We ran ωB97M-V//r2SCAN+rVV10 on the reaction O-H* + HfCp(NMe2)3 → O-Hf(C5H5)(NMe2)2* + HNMe2 (HfCp(NMe2)3 = (cyclopentadienyl)tris(dimethylamido)hafnium) at a full inhibitor layer of butylphosphonic acid (bound by BuPO3H2 + OH* → PC4H10O3* + H2O; 3.3 per nm²) on amorphous HfO2 with 6.7 OH per nm² (1.19 nm² cell) (remark: not checked against measurements; from a constrained structure, not a true saddle; one patch of a glass that a learned potential made) and found that its transition-state energy (relative to the separated reactants) is 3.75 eV, its activation barrier (from the adsorbed state) is 4.73 eV and its shift of the transition-state energy by the inhibitor (inhibited less uninhibited surface, each at its best site) is 5.56 eV. When the step in which surface-bound cyclopentadienyl reacts with one O adatom to leave the CCHCHCHCH ring and OH bound to Ru(0001) is calculated with r2SCAN+rVV10//rev-vdW-DF2 (remark: the same calculation in rev-vdW-DF2 missed its lab check), the activation barrier from the separately adsorbed reactants is 1.85 eV. When the reaction [C4H11O3P]* + Ru(tmm)(CO)3 → [C4H11O3P]Ru(tmm)(CO)2* + CO (Ru(tmm)(CO)3 = tricarbonyl(trimethylenemethane)ruthenium) at a full inhibitor layer of butylphosphonic acid (bound by BuPO3H2 + OH* → PC4H10O3* + H2O; 4.5 per nm²) on hydroxylated m-ZrO2(-111) with 4.5 bridging OH/nm² (1.33 nm² cell) is calculated with HSE06-D3(BJ)//r2SCAN+rVV10 (remark: not checked against measurements; the reference layer relaxed to a lower form), the reaction energy (from the separated reactants to the adsorbed products) is 1.49 eV. We ran PBE0-D3(BJ)/SMD//B3LYP-D4 on the aqueous cleavage of the Ta-N bond of TaO(OH)2-NHTaO(OH)2 (a cluster model of the oxidised surface of a nitride of Ta) by HO2⁻ (keeping its O-O bond) (3 further explicit waters, etchant at 1 mol/L, a path on which the metal first binds the new group) (remark: this method missed its lab check; the change with temperature is unreliable; a lower path may exist; the metal has fewer neighbors than in many solids, so may react far more easily than its film; the metal may hold too few waters; ωB97M-V's barriers on metals are below measured ones; forms with a further bridge, which can be much lower, were left out) and found that its log10 of the Eyring rate per bond in s⁻¹ (80 °C, 1 mol/L of etchant) is 4.5. We ran HSE06 on r2SCAN+rVV10 geometries on Y replacing a host Hf atom at the head-to-tail 90° domain wall lying in the (011) plane of orthorhombic Hf0.5Zr0.5O2 (Pca2_1, No. 29) (a twin that exchanges b and c, by the operation (a,c,b), cations ordered in planes that alternate along a, charge -1, defect at (0, 0, 0) of the non-polar parent's cell, one defect per 75 Å² of wall, wall moving with oxygen staying in its cation tetrahedron) (remark: not checked against measurements; the periodic cell distorts the wall's potential step; no true barrier, as the top lies below an end in this method; uncorrected for its images' field, which can attract the wall) and found that its barrier for the wall to step through the defect (easier direction) is -0.002 eV and its barrier for the wall to step through the defect (harder direction) is 0.183 eV. We ran DFT (r2SCAN) on interstitial Tc in diamond cubic Si (space group Fd-3m) (in its lowest form at each charge) and found that its relaxation volume (charge 0) is 0.8 Å³, its slope of the formation energy with tensile biaxial strain in the (001) plane (charge 0, minimum over orientations) is -18 meV/%, its slope of the formation energy with tensile biaxial strain in the (001) plane (charge 0, maximum over orientations) is 0 meV/%, its slope of the formation energy with tensile strain under uniaxial stress along [110] (charge 0, minimum over orientations) is -9 meV/% and its slope of the formation energy with tensile strain under uniaxial stress along [110] (charge 0, maximum over orientations) is 0 meV/%. When the reaction Si-N + H2O → Si-OH + H-N of one molecule with one Si-N bond in Hf2Si2O5N2 (amorphous) (at one 1.78 Å bond picked for a low transition state and for a low product, with the attacked Si bonded to 3 O and 1 N, and the leaving N to 3 Si at angles of 116° and 120° to the bond) is calculated with rev-vdW-DF2 on r2SCAN+rVV10 geometries (remark: barely checked against measurements; a learned potential made the glass; probably about 0.2 eV too low, to judge by coupled cluster on molecules; the search is unsure in glasses with a metal), the transition-state energy (relative to the free gas and the empty glass) is -0.12 eV and the activation barrier (from the molecule's lowest state beside the bond) is 0.13 eV. When a boron-on-oxygen substitution (BO) in MgAl2O4 spinel is calculated with DD-RSH-CAM (remark: this charge state isn't settled), the distance from the B atom to its nearest neighbour, Al (charge -3) is 1.99 Å and the displacement of the B atom from the lattice site (charge -3) is 0.24 Å. We ran transition-state theory on PBEsol on a single Rh adatom at an A-type step on Rh(111) with Sn in every other edge site (remark: the same calculation in r2SCAN+rVV10 missed its lab check on barriers; the added element's arrangement is assumed) and found that its rate per path of hopping along the step's foot (25 °C) is 5.5 s⁻¹, its rate per path of hopping along the step's foot (100 °C) is 1300 s⁻¹, its rate per path of hopping along the step's foot (250 °C) is 700000 s⁻¹ and its rate per path of hopping along the step's foot (400 °C) is 2.3e+07 s⁻¹. When gaseous Ti(vinyl)4 (name: tetravinyltitanium) is calculated with ωB97M-V//ωB97X-D3(BJ), the C 2p share of the orbital emptied by vertical ionization is 72 %, the Ti 3d share of the orbital emptied by vertical ionization is 14 %, the H 1s share of the orbital emptied by vertical ionization is 9 % and the root-mean-square radius of the orbital emptied by vertical ionization is 1.9 Å. We ran transition-state theory with Eckart tunneling on PBE0-D3(BJ)//ωB97X-D3(BJ) on the gas-phase ligand exchange Pt(CH3)3Cp + AlH3 → PtH(CH3)2Cp + AlH2(CH3) (remark: not checked against measurements) and found that its log10 of the rate constant in cm³ molecule⁻¹ s⁻¹ (100 °C, high-pressure limit) is -19.4, its log10 of the rate constant in cm³ molecule⁻¹ s⁻¹ (200 °C, high-pressure limit) is -18.4, its log10 of the rate constant in cm³ molecule⁻¹ s⁻¹ (300 °C, high-pressure limit) is -17.8 and its log10 of the rate constant in cm³ molecule⁻¹ s⁻¹ (400 °C, high-pressure limit) is -17.2. We ran DFT (r2SCAN) on an In atom (neighbours O at 2.08, 2.15, 2.15, 2.27 and 2.55 Å; nearest metal Zn at 3.13 Å; 2.15 Å from the defect) with the most spin in its sphere at an O vacancy (charge +1; the missing O was bonded to 2 In and 2 Ga; nearest metals In at 2.1 Å, Ga at 2.3 Å, In at 2.3 Å, Ga at 2.4 Å and In at 3.0 Å) in amorphous In-Ga-Zn oxide (In:Ga:Zn = 3:2:1) (remark: not checked against measurements; a learned potential made the glass; it may ionize in a larger cell; this method's Ga and In couplings were 30 to 70% too small in two measured radicals; the isotropic part lacks core polarization; this form is never the stable one in HSE06) and found that its isotropic ¹¹⁵In hyperfine coupling is 3278 MHz, its principal ¹¹⁵In hyperfine value (smallest in size) is 3228 MHz, its principal ¹¹⁵In hyperfine value (middle in size) is 3229 MHz and its principal ¹¹⁵In hyperfine value (largest in size) is 3376 MHz.